{"formula": "Ni at the fcc Al Σ5 (310)[001] symmetric tilt GB", "case": "substitutional solute on the Al sublattice at the boundary plane, 1.01 nm²/solute", "xc": "r2SCAN meta-GGA", "remark": "this method missed its lab check; may depend on the cell's size", "dopant or impurity segregation energy, bulk Al substitutional site as zero (negative if trapped) [eV]": -0.53}